First-principles data

* CaHfO3 in P4/mbm: r²SCAN electric field gradient V$_{zz}$ at Ca 4.87 ×10²¹ V/m², EFG asymmetry parameter η at the Ca site 0.81, absolute value of eQV_zz/h at the calcium nucleus 4.80 MHz, highest Ca NQR frequency 0.957 MHz, electric field gradient V$_{zz}$ at Hf -3.58 ×10²¹ V/m², EFG asymmetry parameter η at the Hf site 0.00
* As$_{4}$Mn in C2/m: r²SCAN enthalpy of formation -0.10 eV/atom